Calculated properties

* 2×1-reconstructed Si(001) with rebonded SB steps, otherwise H-terminated, reaction GeCl4(g) → GeCl3* + Cl* (dissociative adsorption) at two neighbouring rebonded atoms at a step's foot (bare Si and bare Si), 4.73 nm² simulation cell: transition-state theory on rev-vdW-DF2//r2SCAN+rVV10 (remark: r2SCAN+rVV10 missed its lab check on barriers; a lower path may exist) log10 of the reaction rate per free site in s⁻¹ from the gas at 1 Torr and 400 °C 4.1, log10 of the reaction rate per free site in s⁻¹ from the gas at 1 Torr and 600 °C 3.6, log10 of the reaction rate per free site in s⁻¹ from the gas at 1 Torr and 800 °C 3.4, log10 of the reaction rate per free site in s⁻¹ from the gas at 1 Torr and 1000 °C 3.2
* amorphous SiO2 with 4.1×10¹⁴ F atoms/cm², ligand transfer F* + AlCl(CH3)2 → CH3* + AlFCl(CH3), which hands CH3 to a top Si atom (originally bonded to 3 O and 1 F), in-plane supercell area: 1.45 nm2: transition-state theory on rev-vdW-DF2//r2SCAN+rVV10 (remark: r2SCAN+rVV10 missed its lab check on barriers; a higher saddle may lie on the way; one patch of a glass that a learned potential made) log10 of the reaction rate per free site (s⁻¹) from the gas at 1 Torr and 150 °C -8.6, log10 of the reaction rate per free site (s⁻¹) from the gas at 1 Torr and 250 °C -7.1, log10 of the reaction rate per free site (s⁻¹) from the gas at 1 Torr and 350 °C -6.1, log10 of the surface reaction rate constant in s⁻¹ at 150 °C, from the adsorbed state -3.6, log10 of the surface reaction rate constant in s⁻¹ at 250 °C, from the adsorbed state -0.8, log10 of the surface reaction rate constant in s⁻¹ at 350 °C, from the adsorbed state 1.1
* Ge(110) surface with all other surface sites capped by H, reaction SiH3CH3(g) → SiH3* + CH3* (dissociative adsorption) at two bonded surface atoms (bare Ge and bare Ge), 1.36 nm² simulation cell: transition-state theory on r2SCAN+rVV10 (remark: this method missed its lab check on barriers) log10 of the reaction rate per free site in s⁻¹ from the gas at 1 Torr and 300 °C -9.9, log10 of the reaction rate per free site in s⁻¹ from the gas at 1 Torr and 400 °C -8.2, log10 of the reaction rate per free site in s⁻¹ from the gas at 1 Torr and 500 °C -6.9, log10 of the surface reaction rate constant in s⁻¹, starting from the adsorbed state, at 300 °C -2.7, log10 of the surface reaction rate constant in s⁻¹, starting from the adsorbed state, at 400 °C -0.6, log10 of the surface reaction rate constant in s⁻¹, starting from the adsorbed state, at 500 °C 1.0
* amorphous Si3N4 with 4.3 NH2 and 4.3 NH per nm², etch step (*N)Si(OH)3 + H2O(g) → *NH + Si(OH)4(g) (H2O breaking the last Si-N back bond; once the site has reacted with 2 H2O), at the Si that starts bonded to O at 1.62, O at 1.64, O at 1.64 and N at 1.75 Å, whose 1.75 Å bond breaks, 1.16 nm² cell: transition-state theory on r2SCAN+rVV10 (remark: this method missed its lab check on barriers; its edge-sharing tetrahedra may be unusually reactive; one patch of a glass that a learned potential made; one site of one small amorphous model; the surface is metastable, as it has a lower form) log10 of the reaction rate per free site in s⁻¹ from the gas phase at 1 Torr and 25 °C -15.7, log10 of the reaction rate per free site in s⁻¹ from the gas phase at 1 Torr and 250 °C -8.1, log10 of the reaction rate per free site in s⁻¹ from the gas phase at 1 Torr and 600 °C -3.9, log10 k (k in s⁻¹, reaction from the adsorbed state, 25 °C) -13.1, log10 k (k in s⁻¹, reaction from the adsorbed state, 250 °C) -2.4, log10 k (k in s⁻¹, reaction from the adsorbed state, 600 °C) 3.4
* H-covered Si(001)-2×1, reaction Ge2H6(g) + H* → GeH3* + GeH4(g) (exchange with a surface group; the molecule's Ge atom gives one of its own H atoms to the leaving group, and takes the surface's) at a surface Ge atom next to Si, 2.36 nm² simulation cell: transition-state theory on r2SCAN+rVV10 (remark: not checked against measurements) log10 of the reaction rate per free site in s⁻¹ from the gas at 1 Torr and 400 °C -6.6, log10 of the reaction rate per free site in s⁻¹ from the gas at 1 Torr and 600 °C -4.3, log10 of the reaction rate per free site in s⁻¹ from the gas at 1 Torr and 800 °C -2.8, log10 of the reaction rate per free site in s⁻¹ from the gas at 1 Torr and 1000 °C -1.7, log10 of the surface reaction rate constant in s⁻¹, starting from the adsorbed state, at 400 °C 2.1, log10 of the surface reaction rate constant in s⁻¹, starting from the adsorbed state, at 600 °C 4.8
* InF3(01-12), ligand transfer F* + SiHCl(CH3)2 → Cl* + SiHF(CH3)2, which hands Cl to a top In atom (originally bonded to 6 F), 1.17 nm² cell: transition-state theory on rev-vdW-DF2//r2SCAN+rVV10 (remark: r2SCAN+rVV10 missed its lab check on barriers) log10 of the reaction rate per free site (s⁻¹) from the gas at 1 Torr and 150 °C 2.9, log10 of the reaction rate per free site (s⁻¹) from the gas at 1 Torr and 250 °C 2.6, log10 of the reaction rate per free site (s⁻¹) from the gas at 1 Torr and 350 °C 2.5, log10 of the surface reaction rate constant in s⁻¹ at 150 °C, from the adsorbed state 10.8, log10 of the surface reaction rate constant in s⁻¹ at 250 °C, from the adsorbed state 11.3, log10 of the surface reaction rate constant in s⁻¹ at 350 °C, from the adsorbed state 11.6
* clean (2×1)-reconstructed Si0.25Ge0.75(001), reaction GeH4(g) → GeH3* + H* (dissociative adsorption) at the two atoms of one dimer (bare Si and bare Si), 2.51 nm² simulation cell: transition-state theory on HSE06-D3(BJ)//r2SCAN+rVV10 (remark: r2SCAN+rVV10 missed its lab check on barriers; one random arrangement of the alloy) log10 of the reaction rate per free site in s⁻¹ from the gas at 1 Torr and 300 °C 3.3, log10 of the reaction rate per free site in s⁻¹ from the gas at 1 Torr and 400 °C 3.3, log10 of the reaction rate per free site in s⁻¹ from the gas at 1 Torr and 500 °C 3.2, log10 of the surface reaction rate constant in s⁻¹, starting from the adsorbed state, at 300 °C 9.3, log10 of the surface reaction rate constant in s⁻¹, starting from the adsorbed state, at 400 °C 9.7, log10 of the surface reaction rate constant in s⁻¹, starting from the adsorbed state, at 500 °C 10.0